Formula & System & Functional & Remark & E − E$_{bulk}$(rutile, P42/mnm) [meV per cation] & Relative energy of the corresponding bulk phase (bulk rutile, P42/mnm, taken as zero) [meV per cation] \\
\hline
a free-standing (010) film of 7 cation layers cut from brookite (Pbca) TiO2 & indexed on a 9.2 × 5.4 × 5.1 Å cell, bare & LDA on r2SCAN+rVV10 geometries & not checked against measurements; these methods wrongly put other TiO2 phases below rutile & 218.1 & -31.7 \\